DFT results

Compound & Space group & Case & Functional & Remark & Result \\
\hline
hexagonal Y3CoGaS7 & No. 173 & - & SevenNet-0 (machine-learned potential) & - & softest optical mode frequency at q = 0 (negative if unstable) 54.23 cm-1 \\
orthorhombic Ca2Ni2Cu & No. 71 & - & LDA & - & formation energy from the elements -0.12 eV per atom \\
MnRu2PtNi4 & P4/mmm & - & vdW-DF-cx & - & magnetization M 0.21 μB/atom \\
BaAl2In2O7 & P63/m & at 4.5 GPa & HSE06 & doubtful & hole eff. mass (directional harmonic avg.) 1.813 m_0 \\
tetragonal Co4Pt4Ni & No. 139 & - & SevenNet-0 (machine-learned potential) & - & atomic volume 13.1 Å³/atom \\
orthorhombic WVSe4 & No. 35 & on the lattice of WMoSe4 & r2SCAN+rVV10 & - & mean NN distance 2.496 angstrom; mean bond length between the V site and its 6 nearest neighbours 2.492 angstrom \\
orthorhombic B3AlN3As & No. 25 & - & PBEsol & - & softest optical mode frequency at q = 0 (negative if unstable) 102.8 cm-1 \\
α-N & No. 205 & at 4 GPa & SevenNet-l3i5+D3(BJ) (machine-learned potential) & - & atomic volume 14.3 Å³/atom \\
rhombohedral VSTe & No. 166 & - & r2SCAN+rVV10 & - & D(E) averaged from about 0.2 eV below to about 0.2 eV above E_F 0.581 states/eV per atom; spin polarization near the Fermi level 74.84 %; maximum spin magnetic moment on a single atom 1.466 Bohr magnetons \\
monoclinic HfTi2Zn2Al2 & No. 12 & - & rMS-RPBEl & doubtful: the average over energy may be far from the value at the Fermi level itself, and can even change the other way & D(E) averaged from about 0.4 eV below to about 0.4 eV above E_F 0.718 states/eV per atom \\
orthorhombic Mo5Co & No. 65 & - & MACE-MPA-0 (machine-learned potential) & without LO-TO splitting & highest Γ-point phonon frequency 211 cm-1 \\
rhombohedral CuGeSbSe & No. 160 & - & r2SCAN & - & formation energy from the elements -0.13 eV per atom \\